Computed values

Within rVV10, C7H6N4S (P-1, no. 2) is found to have a formation energy from the elements of 0.05 eV atom⁻¹.
Within PBEsol+D3, CsN2Sb (Fd-3m, no. 227) is found to have a V/N of 21.5 Å3/atom.